Simulation summary

rhombohedral lanthanum tungsten nitride, (10-14) slab by r²SCAN => surface energy σ 1.5 J m-2
Sc<sub>5</sub>Zr<sub>5</sub>Ga<sub>6</sub> in Amm2, (010) slab by r²SCAN => surface energy σ 1.6 J m-2